Si–Si bond scission in SiHF2-SiH3 (Si cluster model) by aqueous F⁻ in the presence of NH4⁺, associative reaction path, 1 M etchant as a preformed complex, 3 added explicit waters; ωB97M-V/C-PCM//B3LYP-D4 (remark: this method missed its lab check; the change with temperature is unreliable); log10 of the Eyring rate per bond in s⁻¹ (80 °C, 1 mol/L of preassociated etchant) 1.5